[PBEsol] InAl2As2Sb (space group I-4m2), (100) surface, 4.2 Å film: surface energy γ = 0.5 J/m^2
[PBEsol+D3(BJ)] In2Ga4SeS5 (space group Cm): computed energy gap = 1.0 eV
[PET-OMat-S (machine-learned potential)] Sr3Cu9Al2 (space group C2/m), substitutional zinc impurity at the copper site (4-fold site), 1/18 substitution: substitution energy = -0.3 eV
[HSE06] Cr4SnS8 (space group F-43m), (110) face, film 10.6 angstroms in thickness (remark: doubtful: it includes the strain energy of another functional's geometry): surface energy γ = 1.0 J/m^2